Simulation summary

The point defect Mn_Al in alpha-aluminum oxide (total magnetization (μB): 3 for q = +1, 4 for q = 0) was studied in DD-r2SCAN (remark: such values missed their lab check), where its emission width at 0 K (electron capture at charge +1) equals 0.87 eV and its emission width at 0 K (hole capture at charge 0) equals 0.75 eV.
The (Ge_Si–Te_Si) defect complex in diamond cubic silicon (total magnetization (μB): 1 for q = +1, 0 for q = 0) was studied in HISS (remark: depends on the cell's size; such values missed their lab check), where its emission width at 0 K (electron capture at charge +1) equals 0.04 eV and its emission width at 0 K (hole capture at charge 0) equals 0.05 eV.